Crystal  Symmetry  Case  experimental value  Theory  Remark  Result
Mo2P  I41/amd  -  -  PET-OMat-S (machine-learned potential)  -  formation energy 0.16 eV per atom
4H-SiC  P6_3mc, #186  initial structure: P63mc  SiC (cubic, F-43m): smallest direct gap 6.0 eV (300 K)  GW (G0W0@PBE)  -  calculated smallest direct gap 4.268 eV
SbB2N3  P-6m2  -  -  DFT-LDA  doubtful: it includes the strain energy of another functional's geometry  formation energy -0.11 eV per atom
SnGe5Si2  R3m  -0.75% biaxial strain in the (0001) plane  -  DFT (PBE)  -  density of states within about 0.2 eV of the Fermi level 0.060 states/eV per atom; energy relative to the unstrained cell 1.311 meV/atom; mean in-plane stress, positive in tension -1.053 GPa